Simulation summary

r²SCAN+rVV10 gives V2AlC MAX phase [P63/mmc] a calculated band-gap energy of 0.00 eV. Experimentally, V2AlC (P63/mmc) has a band gap of 0 eV (MAX phase, a metal, no gap).
HSE06+D3 predicts that monoclinic NdSb3Te6 [P21/m] (remark: 4f levels left out) has a calculated direct gap Eg^dir of 0.83 eV and a calculated band gap with SOC of 0.50 eV.